Computed values

Calculations on a neutral O-site vacancy (V(O)) (2-fold site) in AlLiO6Si2 (#21) (40-atom supercell, elemental reference states) with PBEsol yield a defect formation enthalpy ΔHf of 5.8 eV.
Calculations on a neutral Ga-site vacancy (V(Ga)) (site 2 of 2) in AlGa2In5N8 (#156) (48-atom supercell, elemental reference states) with LDA (remark: doubtful: it includes the strain energy of another functional's geometry) yield a defect formation enthalpy ΔHf of 7.1 eV.
With r2SCAN, we obtain for a neutral Ge-site vacancy (V(Ge)) in Fe6Ge2P (#189) (27-atom supercell, elemental reference states) (remark: doubtful: it includes the strain energy of another functional's geometry) a defect formation enthalpy ΔHf of 0.7 eV.
Calculations on neutral Al on the In site (Al(In)) (site 3 of 5) in Al3As4In5Sb4 (#160) (64-atom supercell, elemental reference states) with r2SCAN yield a defect formation enthalpy ΔHf of -0.2 eV.
With HSE06, we obtain for a neutral Tl-site vacancy (V(Tl)) in HgSe4SiTl2 (#121) (32-atom supercell, elemental reference states) (remark: doubtful: it includes the strain energy of another functional's geometry) a defect formation enthalpy ΔHf of 1.6 eV.
With PBEsol, we obtain for neutral Co on the Si site (Co(Si)) in CoHfSi (#62) (24-atom supercell, elemental reference states) a defect formation enthalpy ΔHf of 2.3 eV.
Calculations on a neutral Ag vacancy (site 3 of 4) in Pt3Ag2 (P1) (30-atom cell, Pt-rich) with PBEsol yield a defect formation enthalpy ΔHf of 1.4 eV.
With WC, we obtain for a neutral Sb-site vacancy (V(Sb)) (site 2 of 2) in ordered Ga0.5Al0.5Sb (#21) (24-atom supercell, elemental reference states) (remark: doubtful: it includes the strain energy of another functional's geometry) a defect formation enthalpy ΔHf of 3.0 eV.